First-principles data

* LaAg<sub>3</sub>O<sub>6</sub> (No. 12): r²SCAN+rVV10 density ρ 6.50 g/cm3, cohesive energy E<sub>c</sub> 4.12 eV/atom
* β-PbO: optB86b-vdW density ρ 9.49 g/cm3, E<sub>compound</sub> − E<sub>competing</sub> phases -190 meV per atom; vs lab value: density = 9.64 g/cm³ (massicot (orthorhombic))